According to DFT (LDA), Ca4TeSIBr (P2/m) has a mean density of states in a window of roughly ±0.4 eV centred on EF of 0.450 states/eV per atom, a highest phonon frequency at q = 0 for the cell used in the calculation of 272.5 cm⁻¹ and a ΔE_mix vs. P2/m Ca4TeSI2 and P2/m Ca4TeSBr2 of 17.12 meV/atom.
At the DFT (r2SCAN) level, BaMgZn2Ge2 (C2/m) shows a mean density of states in a window of roughly ±0.4 eV centred on EF of 0.175 states/eV per atom and a highest phonon frequency at q = 0 for the cell used in the calculation of 232.8 cm⁻¹.
At the DFT (r2SCAN) level, BaAlNiGe2 (F222) (remark: doubtful: it relaxed to a cell whose proportions differ from the given one's by over 8%) shows a mean density of states in a window of roughly ±0.4 eV centred on EF of 0.427 states/eV per atom, a highest phonon frequency at q = 0 for the cell used in the calculation of 329.8 cm⁻¹ and a ΔE_mix vs. I4/mmm BaAl2Ge2 and I4/mmm BaNi2Ge2 of 44.42 meV/atom.
At the vdW-DF3-opt1 level, LaYInAl (Imm2) shows a mean density of states in a window of roughly ±0.4 eV centred on EF of 0.593 states/eV per atom.
According to DFT-PBEsol, In3S2 (C2/m) has a mean density of states in a window of roughly ±0.4 eV centred on EF of 0.217 states/eV per atom and a highest phonon frequency at q = 0 for the cell used in the calculation of 223.6 cm⁻¹.
According to r²SCAN+rVV10, Ti6CuRu2Zn3 (Cmmm) has a mean density of states in a window of roughly ±0.4 eV centred on EF of 0.670 states/eV per atom and a ΔE_mix vs. P4/mmm Ti2RuZn and P4/mmm Ti2CuZn of 10.02 meV/atom.
At the DFT-PBEsol level, Y3Zn2CdIn6 (C2/m) (uniaxially strained by +2% along [010]) shows a mean density of states in a window of roughly ±0.4 eV centred on EF of 0.366 states/eV per atom, a strain energy Es of 2.799 meV/atom and a uniaxial tensile stress (negative in compression) of 2.008 GPa.
According to DFT-PBEsol, Y6Ge3Se2S (C2/m) (-0.75% (001) biaxial strain) has a mean density of states in a window of roughly ±0.4 eV centred on EF of 0.298 states/eV per atom, a strain energy Es of 1.047 meV/atom and an average in-plane stress (σxx + σyy)/2 (tensile > 0) of -0.897 GPa.